Within RPBE//rev-vdW-DF2, the surface step Al(C2H5)3Cl* + RuCl(CO)3* → Al(C2H5)2Cl* + Ru(C2H5)Cl(CO)3* on the Al/Ru-terminated (110) face of RuAl (remark: a bond is so stretched that an adsorbate may be little more than its pieces; a lower path, on which other bonds change too, may exist; the barrier may be far too high, as the path may not begin at the reactant's lowest pose; only an estimate, as no saddle converged) is found to have an activation barrier from reactants adsorbed at infinite separation of 2.27 eV. H2* + Cl* → HCl* + H* at the (110) facet of IrAl terminated by both Al and Ir, with 7.8 Cl per nm² already preadsorbed (1.02 nm² cell) was studied in rev-vdW-DF2 (remark: this method missed its lab check on clean surfaces' barriers; the layer rearranges into a higher form than its reference, and a lower one may exist), where its activation barrier from reactants adsorbed at infinite separation equals 1.00 eV and its reverse activation energy relative to the separately adsorbed products equals 1.53 eV. Within optB88-vdW//rev-vdW-DF2, the elementary step AlH(CH3)2Cl(ads) + Cu(ads) → Al(CH3)2Cl(ads) + CuH(ads) on η2-CuAl(001) (Al/Cu termination, axes b < c < a) (remark: the same calculation in rev-vdW-DF2 missed its lab check; the saddle is only one stage's, and another may be higher; DFT didn't follow the whole path) is found to have an activation barrier from reactants adsorbed at infinite separation of 0.70 eV. Within rev-vdW-DF2, the reaction NiCl2* + H* → NiCl* + HCl* on Al-terminated NiAl(100) (remark: this method missed its lab check; freeing the products takes more than this barrier; only an estimate, as no saddle converged; a reactant or product has no intact minimum) is found to have an activation barrier from reactants adsorbed at infinite separation of 2.12 eV. MoCl4* + Al* → MoCl3* + AlCl* on Mo(110) predosed to 14.3 Al per nm² (1.12 nm² cell) was studied in RPBE//rev-vdW-DF2 (remark: it may split as it lands; the barrier may be too low, as DFT didn't follow the whole path), where its activation barrier from reactants adsorbed at infinite separation equals 0.50 eV. Within optB88-vdW//rev-vdW-DF2, the reaction MoI4* + SiH3* → MoI3* + SiH3I* on Mo/Si-terminated tetragonal MoSi2(110) (remark: the same calculation in rev-vdW-DF2 missed its lab check) is found to have an activation barrier from reactants adsorbed at infinite separation of 0.52 eV. Within optB88-vdW//rev-vdW-DF2, CCHCHCHCHC* + O* → CCHCHCHCC* + OH* on Ir(100) (remark: the same calculation in rev-vdW-DF2 missed its lab check) is found to have an activation barrier from reactants adsorbed at infinite separation of 1.19 eV. Within RPBE//rev-vdW-DF2, the reaction Ru(acac)2(CO)2* + O* → Ru(acac)2(CO)* + CO2* on Ru(0001) precovered with 7.5 O per nm² (1.59 nm² cell, acac: acetylacetonate) (remark: only an estimate, as no saddle converged) is found to have an activation barrier from reactants adsorbed at infinite separation of 2.09 eV. CH3C(O)2CHC(CH3)O* + O* → CH3C(O)2CHC(CH2)O* + OH* on Rh(100) was studied in r²SCAN+rVV10//rev-vdW-DF2 (remark: the same calculation in rev-vdW-DF2 missed its lab check; a lower path, on which other bonds change too, may exist), where its activation barrier from reactants adsorbed at infinite separation equals 0.84 eV. Within rev-vdW-DF2, the surface reaction AlH3* + CuCl* → AlH3Cl* + Cu* on an Al/Cu-terminated θ-CuAl2(101) slab (remark: this method missed its lab check) is found to have an activation barrier from reactants adsorbed at infinite separation of 0.26 eV. Within optB88-vdW//rev-vdW-DF2, ScI3* + H* → ScI2* + HI* on Al/Sc-terminated Al3Sc(111) with 10.3 H·nm⁻² preadsorbed (1.16 nm² cell) (remark: the same calculation in rev-vdW-DF2 missed its lab check on clean surfaces' barriers; the path's real top is probably higher; only an estimate, as no saddle converged) is found to have an activation barrier from reactants adsorbed at infinite separation of 2.47 eV. the reaction H2* + Cl* → HCl* + H* on Al-terminated γ-TiAl(110) precovered with 11.0 Cl per nm² (1.37 nm² cell) was studied in RPBE//rev-vdW-DF2 (remark: the surface itself rearranges; the layer rearranges into a lower form than its reference; the layer has a lower arrangement that the search missed; the barrier may be too high, as the path starts above the reactants' lowest state; may include a further rebuilding of the surface; the layer is metastable), where its activation barrier from reactants adsorbed at infinite separation equals 3.36 eV.